Calculated properties

Mo₂N (space group I4₁/amd, #141), Au diffusion via vacancies, on the Mo sublattice, in a pair with one Mo vacancy by RPBE on r2SCAN geometries (remark: not checked against measurements; the host's order may not be its lowest; the perfect host can distort, which makes this less sure; the ideal crystal is unstable in this method; may not be converged with the cell's size) -> solute–vacancy binding energy (positive = attractive) 0.68 eV
Si(001)-(2×1) with no spectator adsorbates around the reaction site, reaction PH2* → PH* + H* (decomposition of an adsorbed fragment; the group's H moves to a surface Si atom that is two bonds from its site, and its P atom bonds to a surface Si atom that is two bonds from its site) at the two atoms of one dimer (Si-PH2 and Si-H), 2.36 nm² surface cell by transition-state theory on r2SCAN+rVV10 (remark: this method missed its lab check on barriers; a bare dimer is flat rather than buckled in some state; a spin crossing wasn't calculated) -> log k (base 10, s⁻¹), 400 °C 6.3, log k (base 10, s⁻¹), 600 °C 7.8, log k (base 10, s⁻¹), 800 °C 8.7, log k (base 10, s⁻¹), 1000 °C 9.4
peroxide defect formed by hole self-trapping (charge state +2) in amorphous In-Ga-Zn-O (In:Ga:Zn = 1:3:6), on atoms within a few Å of an O site at the top of the valence band, originally bonded to Zn at 1.93 Å, Zn at 2.02 Å, Zn at 2.03 Å, Zn at 2.13 Å, Fermi level at the conduction band minimum, against the perfect film by HISS (remark: a learned potential made the glass; not checked against measurements, and a related check on crystals missed; one site in one model) -> E_f (q = +2) 3.89 eV
gaseous Mo(O2CH)3, name: tris(formato)molybdenum by ωB97X-D3(BJ) -> Hirshfeld charge on Mo 0.71 e, Hirshfeld charge on each formato ligand -0.24 e, Hirshfeld Nα − Nβ for the Mo atom 2.62, Hirshfeld spin population on each formato ligand 0.13
polar dissociation of an isolated RhF(CO)₃ molecule to RhF(CO)₂⁻ and CO⁺ by electron impact by r2SCAN-D4//ωB97X-D3(BJ) (remark: not checked against measurements) -> thermodynamic energy threshold E_thr at 0 K 13.06 eV
bare Si(100), with buckled dimers (p(2×2)) versus dried amorphous SiO2, with strained, exposed Si and 1.4 free OH per nm², initial uptake of Ge2H6 with no inhibitor, under 10 Pa of precursor by transition-state theory on r2SCAN+rVV10 (no better than guessing on published processes) (remark: this method missed its lab check on sticking probabilities; first steps on ideal surfaces, not a film's selectivity; one patch of a glass that a learned potential made; the limits are for a further step that takes 1 s or no time; the slab has a lower form; this approach missed its lab check on selectivity) -> lower bound on log10 of the ratio of the uptake rate on bare Si to that on dried SiO₂ at 400 °C 6.2, lower bound on log10 of the ratio of the uptake rate on bare Si to that on dried SiO₂ at 500 °C 5.8, lower bound on log10 of the ratio of the uptake rate on bare Si to that on dried SiO₂ at 600 °C 4.4, upper bound on log₁₀[r_uptake(bare Si)/r_uptake(dried SiO₂)] at T = 400 °C 9.5, upper bound on log₁₀[r_uptake(bare Si)/r_uptake(dried SiO₂)] at T = 500 °C 9.0, upper bound on log₁₀[r_uptake(bare Si)/r_uptake(dried SiO₂)] at T = 600 °C 9.7
gaseous iBu, name: isobutyl radical by r2SCAN-D4//ωB97X-D3(BJ) (remark: this method's mean absolute error is over its lab check's limit) -> adiabatic electron affinity (EA_a) -0.09 eV
the aqueous equilibrium [Hf(H3SiO4)(OH)3(H2O)2] + H4SiO4 ⇌ [Hf(H3SiO4)2(OH)2(H2O)2] + H2O, ligand, in any protonation state: silicate by ωB97M-V/C-PCM//B3LYP-D4 with no outer waters (remark: not checked against measurements, and ωB97M-V/SMD's mean absolute error on binding constants is 8.1 log units) -> log_10 K (25 °C) 4.4
Ge(100)-(2×1), with one H on each dimer atom, reaction Ge-H* + Hf(NMe2)4 → Ge-NMe2* + HfH(NMe2)3 (ligand's swap with surface hydrogen), 1.28 nm² cell by HSE06-D3(BJ)//r2SCAN+rVV10 (remark: not checked against measurements; a lower path may exist) -> energy barrier measured from the adsorbed state 0.94 eV, transition-state energy relative to the separated reactants 0.10 eV, reverse barrier from the adsorbed products 0.19 eV, overall activation energy, largest rise from any state to a later one, with desorption included 1.68 eV
XeF2 adsorbed on bare Si0.5Ge0.5(100), with buckled dimers (p(2×2)), coverage 0.82 per nm², reacted: split into Xe (unbound) and 2 × F (on Si), 2 Xe-F bonds opened by r2SCAN+rVV10 (remark: this method missed its lab check; one random arrangement of the alloy) -> reaction energy for chemisorption from the gas, with reaction at the surface (negative = exothermic) -8.05 eV
Ni adsorbed on free-standing single-layer 2H-WSe₂ by r2SCAN+rVV10 (remark: not checked against measurements) -> E^f[D^0] with fcc Ni as the Ni reservoir 2.25 eV
methyl-terminated OSG (SiCOH) with Me/Si = 1.0 (Si₂₂C₂₂O₃₃H₆₆ cell), one CH4 molecule, most favorable site in one cell, center to nearest glass atom 2.07 Å before insertion, shortest contact after insertion 2.50 Å for H–H, no thermal motion by r2SCAN+rVV10 (remark: the glass is a bond-switching model) -> QTAIM charge of the molecule 0.00 e, bond length (maximum over the molecule's bonds) 1.093 Å, largest shift in position of a host atom 1.83 Å, deformation energy of the glass 0.03 eV
gas-phase reaction GeH2(py) → GeH2 + pyridine, py: pyridine by PBE0-D3(BJ) (remark: not checked against measurements) -> bond-breaking enthalpy at 298 K 111.4 kJ/mol, entropy of reaction at 298 K and 1 bar 136 J/(mol K)
amorphous indium gallium zinc oxide with an atomic ratio of In:Ga:Zn = 5:1:6, In atom (bonded to 5 O; 3.09 Å from the defect) at interstitial H (charge +1; as a hydroxyl; nearest metals Zn at 2.4 Å, Zn at 2.4 Å, In at 2.5 Å, Zn at 2.8 Å and In at 2.9 Å) by HSE06 on r2SCAN geometries (remark: such values missed their lab check, which had only other elements; a learned potential made the glass; the sign means little, as η is near 1) -> ¹¹⁵In quadrupole coupling C_Q (eQV_zz/h) 147 MHz
NH3 adsorbed on Ru(0001) precovered with 1.9 (EtCp) per nm², 1.59 nm² cell by rev-vdW-DF2 -> shortest N–Ru bond length between adsorbate and surface 2.22 Å, maximum N-H bond length within the adsorbate 1.03 Å
low quartz (O₂Si), V_Si, charge state 0 by r²SCAN -> Bader charge on a single O atom at 4.4 Å from the defect centre -1.61 e, Bader charge on a single Si atom at 4.7 Å from the defect centre 3.23 e, Bader charge on a single Si atom at 5.0 Å from the defect centre 3.22 e